Simulation summary

With r²SCAN, we obtain for vanadium diffusing by the vacancy mechanism in TaN (tantalum nitride) (P-62m) (Ta sublattice, paired with V_Ta, rich limits at the elemental references or the onset of spontaneous vacancy formation, other compounds not considered) (remark: this method missed its lab check; may not be converged with the cell's size; diffusion in real samples may be far faster) an activation energy of diffusion with equilibrium vacancies, Ta-rich of 6.72 eV and an activation energy of diffusion with equilibrium vacancies, N-rich of 4.02 eV.